According to PET-MAD-S 1.6 (machine-learned potential), Zr2Si3C5 in R3m has a shear modulus (VRH average) of 63.92 GPa, an E$_{VRH}$ of 170.0 GPa, a stiffness matrix element C11 of 313.1 GPa, a stiffness matrix element C12 of 74.10 GPa, a stiffness matrix element C13 of 95.12 GPa and a stiffness matrix element C33 of 346.5 GPa.

At the LDA level, intermetallic Ag$_2$PdSn in P3m1 (in the unit cell of Ag$_2$CuSn) (remark: doubtful) shows a Fermi velocity averaged over the Fermi surface of 8.195 10⁵ m/s.

At the GGA-PBE level, ordered Sn$_{0.75}$Si$_{0.25}$O$_2$ in Pmmm shows a lattice parameter a of 3.117 Å, a lattice parameter b of 6.584 Å, a lattice constant c of 6.704 Å, a mass density of 6.183 g/cc and an average nearest-neighbour interatomic distance of 1.968 Å.

According to LDA, TaSiAs in P4/nmm has a DOS within ~0.2 eV of E$_F$ of 0.247 states/eV per atom.

At the GGA-PBEsol level, zinc nickel oxide (Zn$_2$Ni$_3$O$_5$) in R$\bar{3}$m (treated as non-magnetic) shows a mean atomic volume of 9 Å^3/atom.

According to LDA, InLiO in P4/mmm (+4.5% biaxial strain in the (110) plane) has a DOS within ~0.2 eV of E$_F$ of 0.175 states/eV per atom and a Fermi velocity averaged over the Fermi surface of 6.672 10⁵ m/s.

At the PET-OMat-S (machine-learned potential) level, Ge$_2$V$_2$Te$_5$ in P$\bar{3}$m1 (remark: doubtful: it includes the strain energy of another functional's geometry) shows a formation energy per atom of -0.1 eV atom⁻¹.

According to GGA-PBEsol, InAlSe3 in C2/m (+3% uniaxial strain along [100]) has a lattice parameter a of 16.82 Å, a lattice parameter b of 3.895 Å, a lattice constant c of 7.577 Å, a mass density of 5.202 g/cc, an average nearest-neighbour interatomic distance of 2.553 Å and a shortest In–neighbor distance in the first coordination shell of 2.549 Å.